manganese sulfide Mn₂S₃ in R3̄c, no. 167 by GGA-PBE (remark: not the ground state) => largest spin moment on one atom 1.865 μB
MgCaSi₂O₆ diopside, -2% biaxial strain in the (001) plane by r²SCAN (remark: doubtful) => hole mass (harmonic mean over directions) 2.934 m_e
yttrium aluminum nitride YAl₂N₃ in Cmc2₁, no. 36, +2% uniaxial strain along [010], other dimensions held by GGA-PBEsol => mean distance to the nearest neighbour 1.963 Å, shortest distance from Y to its first shell of neighbours 2.260 Å, longest distance from Y to its first shell of neighbours 2.400 Å
AgSbSe₂ in P3m1, no. 156 by GGA-PBE => density 5.198 g/cm³, mean distance to the nearest neighbour 2.637 Å, lattice constant a 4.758 Å, lattice constant c 6.313 Å, mean distance from the Sb site to its 4 nearest neighbours 2.736 Å [lab value: AgSbSe2 (halite, Fm-3m): density 6.6 g/cm³]
ordered W₀.₅Mo₀.₅PI in Pmc2₁, no. 26, -4.5% biaxial strain in the (010) plane, other dimensions held by r²SCAN => density of states within about 0.4 eV of the Fermi level 0.506 states/eV per atom
tantalum arsenide TaAs in I4₁md, no. 109, on the lattice of MoAs by GGA-PBEsol => elastic constant C44 98.34 GPa
titanium iron tin carbide Ti₂Fe₄SnC in P4/mmm, no. 123 by WC (remark: doubtful: it includes the strain energy of another functional's geometry) => formation energy 0.16 eV per atom
Hg₃S₂Se in Imm2, no. 44 by r2SCAN+D3(BJ) => formation energy -0.26 eV per atom
ordered Ge₀.₅Sn₀.₅O₂ in Cmmm, no. 65 by MACE-MPA-0 (machine-learned potential) => bulk modulus 190 GPa
zirconium platinum germanide ZrPtGe₂ in Pmn2₁, no. 31, +4.5% shear strain between [010] and [100] by GGA-PBE => computed band gap 0.00 eV
gallium aluminum oxide GaAlO₃ in P2₁, no. 4, -0.75% uniaxial strain along [100] by GLLB-SC => mean electron effective mass 0.47 electron masses
La2TiRuO6 in P4/mmm, at 6 GPa by r²SCAN => volume 12.0 Å³ per atom
zirconium platinum silicide ZrPtSi in Pnma, no. 62, +3.6% shear strain between [001] and [010] by GGA-PBE => computed band gap 0.00 eV
ordered ZnS₀.₂₅Se₀.₅Te₀.₂₅ in I4̄, no. 82, +2.25% uniaxial strain along [100], other dimensions held by HSE06@PBE => computed band gap 1.95 eV
ordered W₀.₂₅Mo₀.₇₅S₂ in P6̄m2, no. 187, +1.5% uniaxial strain along [11-20] by PBE+D3(BJ) => lattice constant a 3.153 Å, lattice constant c 24.11 Å, density 5.772 g/cm³, mean distance to the nearest neighbour 2.397 Å, shortest distance from Mo to its first shell of neighbours 2.395 Å, longest distance from Mo to its first shell of neighbours 2.408 Å
intermetallic HfPd in Cmcm, no. 63 by GGA-PBE => density of states within about 0.2 eV of the Fermi level 0.667 states/eV per atom, mean Fermi velocity 3.015 10⁵ m/s